First-principles data

Compound	System	Method	Remark	Minimum Ea for a single Cl hop (q = -1) [eV]
Cl_i in a-In-Zn-O (In:Zn = 1:1)	average over sites	HSE06 (relaxed in HSE06)	a learned potential made the glass; not checked against measurements; a lower hop is often missed; one hop doesn't show how mobile it is	1.46